Computed values

NiSe (space group #129), sheet, 3 layers / PBE+D3(BJ) / work function φ: 4.82 eV
SnGeSe2 (space group #26), sheet, 3 layers / rVV10 / mean nearest-neighbour (NN) spacing: 2.677 Å / out-of-plane distance between the outermost atoms: 14.36 Å / average interlayer spacing: 5.759 Å
Heusler AlNi2Ti (110), 4.2 Å film / DFT-PBE / mean nearest-neighbour (NN) spacing: 2.407 Å / film thickness measured between the outermost atomic centers: 2.100 Å / minimum distance between any two atoms: 2.382 Å
W2S3Se (space group #10), sheet, 2 layers / DFT-HSE06 / calculated band gap: 1.93 eV
MoTiN2 (space group #164), neutral Mo vacancy defect, 36-atom cell, from the pure elements / PET-MAD-S 1.6 (machine-learned potential) / formation energy: 0.44 eV
ZnO (space group #44), N incorporated on the O sublattice, under -4.5% of biaxial strain in the (110) plane, 25% N / DFT-HSE06 (remark: doubtful) / net spin magnetic moment per cell: 1 μB
Al2Mg3O6 (space group #160), neutral Al vacancy defect (6-fold site), 44-atom cell / DFT-PBEsol / net spin magnetic moment per cell: 3 μB / largest atomic spin magnetic moment: 0.435 μB
CuAu2 (space group C2/c), (001) surface, 6.8 Å film / EAM (force field) / E_surf: 1.28 J/m²
ZrSi5N8 (space group #82), Bi incorporated on the Si sublattice (site 1 of 2), 1 in 10 / DFT-PBE / ΔE_sub: 5.30 eV
ZnMg3O4 (space group #6), neutral O vacancy defect (site 2 of 4), 32-atom cell, from the pure elements / DFT-PBEsol / formation energy: 5.45 eV
Al4P3As (space group #38), neutral P vacancy defect (site 1 of 2), 32-atom cell / DFT-PBEsol (remark: doubtful) / net spin magnetic moment per cell: 0.333 μB / largest atomic spin magnetic moment: 0.029 μB
Ga2GeSiO7 (010) (space group #8), 12.4 Å film / DFT-PBE / calculated minimum vertical band gap: 2.872 eV
AlCu (space group R-3m), Ga substituting for Al, 1 in 16 / PBE+D3 / electronic density of states near the Fermi level (within about 0.4 eV): 0.314 states/eV per atom
Ge3SiO8 (space group #12), neutral H interstitial, 36-atom cell, from the pure elements / DFT-PBEsol (remark: doubtful: the cell isn't fully relaxed) / formation energy: 2.12 eV
Cd4STe2Se (space group Pmm2) / DFT (LDA) / ΔE_f: -0.46 eV per atom
YNi5 (space group P6/mmm), neutral Ni vacancy (8-fold site), 36-atom cell / DFT-PBE / electronic density of states near the Fermi level (within about 0.4 eV): 1.148 states/eV per atom / spin polarization ratio near the Fermi energy: -31.68 % / net spin magnetic moment per cell: 8.228 μB / largest atomic spin magnetic moment: 0.416 μB